Simulation summary

Al/Ir-terminated IrAl(110) with adsorbed O2; detailed balance with unit sticking on rev-vdW-DF2 (remark: this method missed its lab check on binding energies; some starts fell apart, so it may be short-lived); log10 of the desorption rate constant in s⁻¹ (200 °C) 3.2; log10 of the desorption rate constant in s⁻¹ (300 °C) 5.5; log10 of the desorption rate constant in s⁻¹ (400 °C) 7.1
CF3CO* dissociation to CF2CO* + F* at the (0001) surface of ruthenium; harmonic transition-state theory on r2SCAN+rVV10//rev-vdW-DF2 (remark: the same calculation in rev-vdW-DF2 missed its lab check on barriers); log10 of the forward rate constant in s⁻¹ (200 °C) 4.7; log10 of the forward rate constant in s⁻¹ (300 °C) 6.1; log10 of the forward rate constant in s⁻¹ (400 °C) 7.2; log10 of the backward rate constant in s⁻¹ (300 °C, per site at unit coverages) 0.6
P21/c monoclinic phase of Hf0.5Zr0.5O2 with Sb dopants at 12.5% of cation sites and charge-neutralizing O vacancies at 3.12% of sites, fully relaxed Hf14Zr14Sb4O62 supercell, one special quasi-random structure; r2SCAN+rVV10 (remark: not checked against measurements); energy relative to the polar Pca21 phase -18.9 meV per formula unit
polar Pca2₁ phase of ZrO2 with 6.25 cat.% Ti, Zr30Ti2O64 SQS supercell, one configuration, matched to the polar phase's (111) plane at 0% biaxial strain, own lowest-energy orientation; r²SCAN (remark: not checked against measurements); energy relative to the polar Pca21 film 0.0 meV per formula unit
gas-phase dissociative ionization e⁻ + GaH(OiPr) → GaH + OiPr⁺ (rearranged) + 2 e⁻; CCSD(T)//ωB97X-D3(BJ) (remark: not checked against measurements); thermochemical threshold energy at 0 K 8.10 eV
gaseous TiCl3(OiPr), name: trichloro(isopropoxo)titanium; r2SCAN-D4//ωB97X-D3(BJ) (remark: not checked against measurements; the ion is at best metastable); adiabatic ionization energy 9.86 eV
gaseous Ru(NMe2)3, name: tris(dimethylamido)ruthenium; binary-encounter-Bethe (BEB) theory on Hartree-Fock orbitals with an ωB97M-V threshold (remark: not checked against measurements; its ionization threshold is unsure; Hartree-Fock's electronic state may differ from DFT's); total electron-impact ionization cross section at 50 eV 26.7 Å²; total electron-impact ionization cross section at 70 eV 28.5 Å²; total electron-impact ionization cross section at 100 eV 28.0 Å²; total electron-impact ionization cross section at 200 eV 22.5 Å²; total electron-impact ionization cross section at 500 eV 13.4 Å²; total electron-impact ionization cross section at 1000 eV 8.13 Å²
PtAl (P213), randomly distributed Al_Pt substitutional defects, 6.2 defects per 100 lattice sites, i.e. 12% of the Pt sublattice; LDA on PBEsol geometries; density of states at the Fermi level 0.25 states/(eV atom)
ZnCl on Rh(111) with 11.9 preadsorbed Zn atoms per nm², A = 1.01 nm²; optB88-vdW//rev-vdW-DF2 (remark: the same calculation in rev-vdW-DF2 missed its lab check on clean surfaces; the surface itself rearranges); formation energy (against Zn(s), HCl(g) and H2(g)) -2.51 eV; change in adsorption energy from the clean surface (positive if weaker) -0.77 eV
gaseous Co(CO)(NO)(OH2), name: aqua(carbonyl)(nitrosyl)cobalt; ωB97M-V without VV10//ωB97X-D3(BJ) (remark: spin-contaminated); dipole moment 6.63 D
the reaction Ir(CH2CHCHCH2)Cp(g) + 2 HCHO(g) → Ir(s) + 9/2 C2H2(g) + 2 CO(g) + 3 H2(g); optB88-vdW//rev-vdW-DF2 (remark: this method missed its lab check, putting depositions too far uphill); electronic reaction energy 9.27 eV; reaction free energy with each gas at 1 bar (200 °C) 3.69 eV; reaction free energy with each gas at 1 bar (300 °C) 2.71 eV; reaction free energy with each gas at 1 bar (400 °C) 1.73 eV
a-SiO2 (4.1 OH/nm²), reaction O-[C5H13O2Si]* + Hf(OtBu)4 → O-Hf(OtBu)3* + [C5H13O2Si]OtBu (Hf(OtBu)4 = tetrakis(tert-butoxo)hafnium) at a full inhibitor layer of trimethoxy(propyl)silane (bound by Si(nPr)(OMe)3 + H* → SiC5H13O2* + CH4O; 2.8 per nm²), less one molecule per cell,, supercell area of 1.45 nm²; r2SCAN+rVV10 (remark: an unconfirmed saddle; one patch of a glass that a learned potential made; the slab has a lower form); Bader charge of the reacting Si atom at the transition state 3.15 e; Bader charge of the reacting Hf atom at the transition state 2.69 e
monoclinic hafnia, complex of a silicon substitutional on hafnium and an oxygen vacancy, charge +1, spin 1/2, on the O site with 3 Hf at a mean 2.08 Å, about C1 symmetry, nucleus: O with 4 Hf at 2.11 to 2.30 Å, 2.11 Å from the atom with the most spin; HSE06 (remark: this charge is never the stable one); isotropic ¹⁷O hyperfine coupling a -12.0 MHz; axial ¹⁷O hyperfine coupling b (A∥ = a + 2b) -1.80 MHz; quadrupole coupling eQVzz/h of ¹⁷O -0.61 MHz; field-gradient asymmetry η 0.88; net spin on the atom (in its Voronoi cell) 0.013 electrons; net s spin on the atom (in its PAW sphere) 0.001 electrons
non-crystalline In–Ga–Zn oxide with [In]:[Ga]:[Zn] = 2:1:2, 12 O atoms (those within 4 Å of the defect) at an O vacancy (charge +2; the missing O was bonded to 2 In, 1 Ga and 1 Zn; nearest metals Zn at 2.0 Å, Ga at 2.4 Å, In at 2.4 Å, In at 2.4 Å and Zn at 3.2 Å); r²SCAN (remark: not checked against measurements; a learned potential made the glass; includes a lasting rearrangement of the glass; without the cell's charged background, about 0.2 eV higher per unit of positive charge); mean initial-state O 1s binding-energy shift (relative to the same atoms without the defect) 0.22 eV
CaAuIn2 (Cmcm), geometry optimized at the r²SCAN level, axis convention a < c < b; HSE06 + Boltzmann transport with a constant relaxation time (remark: the same calculation in r2SCAN missed its lab check on Hall coefficients for a constant mean free path); ordinary weak-field Hall coefficient at 295 K (negative if electron-like) (field along a) 0.153 ×10⁻¹⁰ m³/C; ordinary weak-field Hall coefficient at 295 K (negative if electron-like) (field along b) 4.85 ×10⁻¹⁰ m³/C; ordinary weak-field Hall coefficient at 295 K (negative if electron-like) (field along c) 4.29 ×10⁻¹⁰ m³/C; ordinary weak-field Hall coefficient at 295 K (negative if electron-like) (averaged over directions) 3.10 ×10⁻¹⁰ m³/C
gaseous GaMe(OMe)2, name: dimethoxo(methyl)gallium; ωB97M-V//ωB97X-D3(BJ); Ga 4p share of the extra electron's orbital in the relaxed anion 37 %; Ga 4s share of the extra electron's orbital in the relaxed anion 24 %; O 2p share of the extra electron's orbital in the relaxed anion 13 %; C 2p share of the extra electron's orbital in the relaxed anion 9 %; H 1s share of the extra electron's orbital in the relaxed anion 4 %; share of the extra electron's orbital in the relaxed anion that lies outside the free atoms' occupied shells 10 %